- amorphous Nb2O5, reaction Nb-O + H2S → Nb-SH + H-O of one molecule with one Nb-O bond, at one 1.83 Å bond picked for a low product, with the attacked Nb bonded to 5 O, and the leaving O to 2 Nb at an angle of 109° to the bond, with the molecule beside it, before it reacts: r2SCAN+rVV10 (remark: a learned potential made the glass) net Bader charge of the niobium atom under attack 2.72 e, Bader charge on the leaving O atom -1.12 e, Bader charge of the sulfur from the molecule -0.01 e, Bader charge on the transferred H atom 0.09 e